HSE06 run on cubic SrTiO3, interstitial Au atom (Au_i) (remark: this charge state isn't settled) finished: nearest-neighbour Au–O distance, charge state +3 = 1.97 Å, nearest-neighbour Au–O distance, charge state +1 = 2.01 Å
r2SCAN run on ferroelectric LiTaO3, interstitial Au atom (Au_i) (remark: the guest may have taken a host atom's site) finished: nearest-neighbour Au–O distance, charge state +5 = 2.01 Å, nearest-neighbour Au–O distance, charge state +4 = 2.04 Å, nearest-neighbour Au–O distance, charge state +2 = 2.05 Å, nearest-neighbour Au–O distance, charge state +1 = 2.17 Å
HSE06 run on bixbyite Y2O3, Au atom occupying an Y lattice site (AuY), substitutional on Wyckoff letter d (multiplicity 24), surrounded by 6 oxygen atoms averaging 2.28 Å away finished: nearest-neighbour Au–O distance, charge state -4 = 2.46 Å, Au off-site displacement, q = -4 = 1.35 Å
HSE06 run on Hf1 O4 Zr1 in P2_1, interstitial Au atom (Au_i), ordered phase of the alloy finished: nearest-neighbour Au–O distance, charge state +4 = 1.94 Å, nearest-neighbour Au–O distance, charge state +3 = 1.94 Å, nearest-neighbour Au–O distance, charge state +1 = 2.09 Å, nearest-neighbour Au–O distance, charge state -1 = 2.42 Å